Computed values

Formula  Symmetry  Method  Smallest vertical gap relative to the band gap E_g, both from DD-r2SCANH [eV]
RbAl(SeO4)2  P-1  DD-r2SCANH with spin-orbit coupling  0.34
Ba₂AgReO₆  #225  DD-r2SCANH with spin-orbit coupling  0.09